DFT results

[r²SCAN] sillenite-type bismuth silicon oxide, V_O^{0} defect, Wyckoff position 24f (0.01, 0.37, 0.75), in the O-rich limit: formation energy E_f = 3.28 eV
[r²SCAN] AgMgVO4 [Pnma], neutral O vacancy, site 8d at 0.11 0.55 0.68, O-rich: formation energy E_f = 4.24 eV
[r2SCAN+U] perovskite yttrium orthoferrite, V_Y^{0} defect, yttrium-rich environment: formation energy E_f = 12.54 eV
[r²SCAN] ErCo3Si2 [Imma], neutral Si vacancy, Si-rich: formation energy E_f = 3.59 eV
[r²SCAN] Cu2O5Sr2 [Pbam], V_Cu^{0} defect, copper-rich environment: formation energy E_f = 3.00 eV
[r²SCAN] Zr6CuBi2 [P-62m], neutral Zr vacancy, site 3f at 0.4 0 0, Zr-rich: formation energy E_f = 2.46 eV
[r²SCAN] ScRuSi [P-62m], neutral Ru vacancy, Ru-rich: formation energy E_f = 2.65 eV
[r²SCAN] Hf3O12Sr4Zr [P-1], V_O^{0} defect, Wyckoff position 2i (0.43, 0.48, 0.75), O-rich limit: formation energy E_f = 7.13 eV
[r²SCAN] zinc-blende beryllium sulfide, V_S^{0} defect, sulfur-rich environment: formation energy E_f = 5.39 eV
[r²SCAN] Ni12P7Tm2 [P-6], V_P^{0} defect, 1e, (x, y, z) = (2/3, 1/3, 0), μ_P at the P-rich limit: formation energy E_f = 1.81 eV
[r²SCAN] Mo3S4 [P-1], V_S^{0} defect, Wyckoff position 2i (0.06, 0.77, 0.98), S-rich limit: formation energy E_f = 3.25 eV
[r²SCAN] Ni3Sn4U3 [I-43d], V_Sn^{0} defect, tin-rich environment: formation energy E_f = 2.54 eV
[r²SCAN] Bi2MnZr4 [I4/mcm], V_Zr^{0} defect, zirconium-rich environment: formation energy E_f = 2.41 eV
[r²SCAN] Cu3TaSe3S [R3m], neutral S vacancy, S-rich: formation energy E_f = 4.14 eV
[r²SCAN] rhombohedral AlBiO3 [R3c], V_Bi^{0} defect, bismuth-rich environment: formation energy E_f = 6.54 eV
[r²SCAN] gadolinium aluminate perovskite [Pnma], V_O^{0} defect, Wyckoff 4c, x = 0.48, y = 0.25, z = 0.57, oxygen-rich: formation energy E_f = 6.94 eV